Computed values

We ran DFT-r2SCAN on a complex of interstitial oxygen and hafnium substituting for indium (O_i–Hf_In) in c-In2O3 (In site (6 × O, 2.13–2.23 Å), q = +1) (remark: such values missed their lab check) and found that its initial-state chemical shift of the oxygen 1s binding energy for one atom 3.1 Å from the centre of the defect, referenced to the perfect lattice is 0.43 eV, its initial-state chemical shift of the oxygen 1s binding energy for one atom 3.5 Å from the centre of the defect, referenced to the perfect lattice is 0.38 eV, its initial-state O 1s core-level binding-energy shift relative to the perfect crystal, averaged over 2 atoms 3.6 Å from the defect center is 0.27 eV, its initial-state chemical shift of the oxygen 1s binding energy for one atom 4.0 Å from the centre of the defect, referenced to the perfect lattice is 0.52 eV and its initial-state chemical shift of the oxygen 1s binding energy for one atom 5.2 Å from the centre of the defect, referenced to the perfect lattice is 0.44 eV.
When the aqueous equilibrium C6H8NO6⁻ ⇌ C6H7NO6²⁻ + H⁺ (ligand, in any protonation state: nitrilotriacetate) is calculated with DLPNO-CCSD(T)/CBS//B3LYP-D4 plus ωB97M-V/SMD solvation with no outer waters and a literature proton hydration energy (remark: the same calculation in ωB97M-V/SMD missed its lab check; the method's mean absolute error on like measurements is 3.2 log units), the dissociation constant (pKa, 25 °C) is 5.1.
When an O atom (bonded to 1 In and 3 Zn at 2.00 to 2.11 Å) in amorphous In-Ga-Zn oxide (In:Ga:Zn = 2:1:1) (defect-free, quenched sample 3) is calculated with r2SCAN with semicore states (remark: such values missed their lab check; a learned potential made the glass; the sign means little, as η is near 1), the nuclear quadrupole coupling constant C_Q of ¹⁷O is 2.59 MHz.
When the reaction O-[C4H12NSi]* + Ru(EtCp)2 → O-Ru(EtCp)* + [C4H12NSi]EtCp (Ru(EtCp)2 = bis(ethylcyclopentadienyl)ruthenium) at a full inhibitor layer of bis(dimethylamino)dimethylsilane (bound by SiMe2(NMe2)2 + H* → SiC4H12N* + C2H7N; 0.7 per nm²) on methylated amorphous SiO2 (a model of SiOCH), with 2.8 Si-CH3 and 1.4 OH per nm² (1.45 nm² cell, gas at 10 Pa) is calculated with transition-state theory on optB88-vdW//r2SCAN+rVV10 (remark: not checked against measurements; a higher saddle may lie on the way; from a constrained structure, not a true saddle; one patch of a glass that a learned potential made; the slab may have a lower form; with estimated vibrations), the common logarithm of the forward reaction rate coefficient (per second, from the adsorbed state) at 250 °C is -23.2.
We ran RPBE ΔSCF on r2SCAN+rVV10 geometries on a surface Co atom (bonded to 7 Si, and to Si of the adsorbate; 0.4 Å below the adsorbate-free surface's top heavy atom) beside reacted SiCl4 (split into Cl2Si (on Co) and 2 × Cl (on Co and Si)) on bare CoSi2(111) slab whose topmost trilayer is Si–Co–Si (at a coverage of 0.91/nm²) (remark: its lab check passed, but had no case like this; its calibration, in a metal, may not carry over; other products may be lower) and found that its binding energy of the Co 2p3/2 photoemission line (zero at the Fermi level, calibrated using one measured line) is 778.99 eV.
We ran ωB97M-V//ωB97X-D3(BJ) on the exchange reaction AlH(CH3)2(g) + Si2H6(g) → AlH2(CH3)(g) + CH3SiH2SiH3(g) and found that its Eckart tunneling correction factor for the highest transition state at 100 °C is 1.1, its Eckart tunneling correction factor for the highest transition state at 200 °C is 1.1, its Eckart tunneling correction factor for the highest transition state at 300 °C is 1 and its Eckart tunneling correction factor for the highest transition state at 400 °C is 1.
When C2H6 on Al/Co-terminated CoAl(110) is calculated with detailed balance with unit sticking on optB88-vdW//rev-vdW-DF2 (remark: the same calculation in rev-vdW-DF2 missed its lab check on binding energies), the log₁₀ of the desorption rate coefficient in s⁻¹ at 200 °C is 11.3, the log₁₀ of the desorption rate coefficient in s⁻¹ at 300 °C is 11.7 and the log₁₀ of the desorption rate coefficient in s⁻¹ at 400 °C is 11.9.
We ran ωB97X-D3(BJ) on gaseous ZrCl2(NEt2) (name: dichloro(diethylamido)zirconium) and found that its shortest center-to-ligand Zr-Cl distance is 2.358 angstrom, its max. central atom-ligand distance d(Zr-Cl) is 2.372 angstrom, its Zr–N distance is 1.993 angstrom, its ∠Cl–Zr–Cl is 121 degrees, its Cl-Zr-N bond angle (min.) is 118 degrees and its widest angle at zirconium between Zr–Cl and Zr–N bonds is 120 degrees.
We ran rev-vdW-DF2 on the reaction Ta(N(CH3)2)4(NH)* → Ta(HN(CH3)2)(N(CH3)2)3N* on N-terminated ε-TaN(10-11) (remark: this method missed its lab check) and found that its reaction barrier measured from the adsorbed reactant is 0.67 eV.
When an oxygen interstitial defect (O_i) in TiSi2 (space group Cmcm) (lowest-energy site, O coordinated by 2 Si and 2 Ti) is calculated with DFT-r2SCAN, the d_min(O-Si) is 1.70 angstrom, the d_min(O-Ti) is 2.09 angstrom and the d(O–nearest ideal Si site) is 1.50 angstrom.
When ruthenium on a lattice site (Ru_Ge) in alpha-Ge (electrically neutral) is calculated with r2SCAN + T-matrix and Boltzmann transport (remark: this method missed its lab check), the lattice thermal conductivity at room temperature for a defect concentration of 1 × 10¹⁷ cm⁻³ is 60.4 W m⁻¹ K⁻¹, the lattice thermal conductivity κ_L (300 K, 1e18 defects/cm³) is 60.2 W m⁻¹ K⁻¹, the phononic thermal conductivity at room temperature with 1 × 10¹⁹ defects per cubic centimetre is 58.6 W m⁻¹ K⁻¹, the phononic thermal conductivity at room temperature with 1 × 10²⁰ defects per cubic centimeter is 48.9 W m⁻¹ K⁻¹ and the phonon thermal conductivity at room temperature and a defect density of 1 × 10²¹ cm⁻³ is 28.5 W m⁻¹ K⁻¹.
When the antipolar Pbca phase of HfO2 (+3% biaxial strain relative to the polar phase's (111) plane, lowest-energy orientation for this phase) is calculated with r2SCAN+rVV10 (remark: not checked against measurements), the calculated energy band gap is 4.66 eV.
When the reaction H* → H(g) (desorption of a radical) at a surface N adatom on H-passivated AlN(0001) (2×2) surface with N adatoms (slab model with a 1.00 nm² lateral cell) is calculated with rev-vdW-DF2//r2SCAN+rVV10 (remark: not checked against measurements), the energy change on desorption is 5.19 eV.
We ran B3LYP-D4/C-PCM on the third intermediate in the aqueous cleavage of the Si-N bond of SiH2(NH2)-NHSiH3 (a cluster model of hydrogen-rich nitride or polysilazane) by F⁻ (3 further explicit waters, etchant at 1 mol/L, associative path; at this point: adduct) and found that its Si(central)–N(leaving) bond length is 1.864 angstrom.
We ran optB88-vdW//rev-vdW-DF2 on an adlayer of CN on Si-terminated Mo3Si(110) (1.35 nm² cell) (remark: not checked against measurements; the surface itself rearranges; at best metastable in rev-vdW-DF2) and found that its mean energy of formation per adspecies at a surface density of 11.8 nm⁻², relative to CH4(g), NH3(g) and H2(g) is 2.74 eV, its mean energy of formation per adspecies at a surface density of 12.6 nm⁻², relative to CH4(g), NH3(g) and H2(g) is 2.78 eV and its mean energy of formation per adspecies at a surface density of 14.8 nm⁻², relative to CH4(g), NH3(g) and H2(g) is 3.02 eV.
When gaseous SiH2(OMe2) (name: (dimethyl ether)dihydridosilicon) is calculated with binary-encounter-Bethe (BEB) theory on Hartree-Fock orbitals with an ωB97M-V threshold (remark: not checked against measurements), the total electron impact ionisation cross-section at 50 eV is 11.4 Å², the total electron impact ionisation cross-section at 70 eV is 11.7 Å², the total electron impact ionisation cross-section at 100 eV is 11.2 Å², the total electron impact ionisation cross-section at 200 eV is 8.67 Å², the total electron impact ionisation cross-section at 500 eV is 5.01 Å² and the total electron impact ionisation cross-section at 1000 eV is 3.02 Å².